Simulation summary

Si(110) surface with its remaining dangling bonds terminated by H, reaction SiCl4(g) → SiCl3* + Cl* (dissociative adsorption) at two bonded surface atoms (bare Si and bare Si), 1.25 nm² supercell
functional: rev-vdW-DF2//r²SCAN+rVV10
remark: r2SCAN+rVV10 missed its lab check on barriers
activation barrier (from the adsorbed state): 0.35 eV
transition-state energy (relative to the separated reactants): -0.01 eV
reverse barrier: 2.11 eV
overall barrier (largest rise from any state to a later one): 0.35 eV

As$_2$Se$_3$ (arsenic triselenide) (C2/m, monoclinic), $\mathrm{Mo_{As}}$ center, Wyckoff position 4i, 6-fold coordinated by Se, average bond length 2.68 Å
functional: r²SCAN+rVV10
remark: the spin is unsure; this charge state isn't settled
local moment on the Mo atom (charge +1, in its PAW sphere): 1.78 μB
local moment on the Mo atom (charge 0, in its PAW sphere): 2.33 μB
local moment on the Mo atom (charge -4, in its PAW sphere): 1.01 μB

SiO$_2$ on Si$_{0.75}$Ge$_{0.25}$(001) biaxially strained to the Si lattice constant, O atom (bonded to 2 Si at 1.61 Å with an angle of 144°; 5.7 Å into the amorphous SiO2 from the interface) in a stack
functional: HSE06
remark: one small model of the interface; the alloy is an ordered stand-in
intrinsic-atomic-orbital (IAO) charge of O (ground state): -0.93 e

a-Ta$_2$O$_5$ with a surface OH coverage of 4.7 per nm², reaction [C2H3O2]H* + Hf(NMe2)4 → [C2H3O2]Hf(NMe2)3* + HNMe2 (Hf(NMe2)4 = tetrakis(dimethylamido)hafnium) at a full inhibitor layer of acetic acid (bound by AcOH + OH* → C2H3O2* + H2O; 3.9 per nm²), 10 Pa gas pressure, 1.27 nm² cell
functional: transition-state theory on rev-vdW-DF2//r²SCAN+rVV10
remark: not checked against measurements; an upper limit; one patch of a glass that a learned potential made; the slab has a lower form; with estimated vibrations
log10 of the reaction probability per collision (250 °C): 0.0

silicon nitride wet-etch step in which H2O cleaves the Si-N bond of the model cluster Si(NHSiH$_3$)(NH$_2$)$_2$-NHSiH$_3$ in aqueous solution, in neat water with 3 additional explicit waters, associative route
functional: ωB97M-V/C-PCM//B3LYP-D4
remark: this method missed its lab check; the change with temperature is unreliable; ωB97M-V's Si-N barriers are far below those from measured etch rates
log10 of the Eyring rate per bond in s⁻¹ (80 °C, in pure water): -1.0
log10 of the Eyring rate per bond in s⁻¹ (160 °C, in pure water): -0.1

an isolated pair of neutral S and Co atoms, lowest electronic state found, classical scattering by the repulsive part of the potential, by centre-of-mass energy
functional: scalar-relativistic PBE0
remark: not checked against measurements
momentum-transfer cross section (at 100 eV): 2.85 Å²
momentum-transfer cross section (at 300 eV): 1.76 Å²
momentum-transfer cross section (at 1000 eV): 0.908 Å²
momentum-transfer cross section (at 3000 eV): 0.426 Å²

V_O at the 180° (010) DW in polar o-phase Hf$_{0.5}$Zr$_{0.5}$O$_2$ (Pca2_1), tetragonal mode preserved across the wall, polar layers in registry, layered cation order along c, q = +2, defect at (0.25, 0.75, 0.25) in the nonpolar parent cell, 3-fold coordinated O site, one defect per 53 Å² of wall, wall motion with O remaining in its cation tetrahedron
functional: r²SCAN on r²SCAN+rVV10 geometries
remark: not checked against measurements
barrier for the same area of wall without the defect: 0.158 eV

gas-phase dissociative ionization e⁻ + SiH2F(NsBu2) → SiH2F + NsBu2⁺ (rearranged) + 2 e⁻
functional: PBE0-D3(BJ)//ωB97X-D3(BJ)
remark: not checked against measurements
thermochemical threshold energy at 0 K: 8.49 eV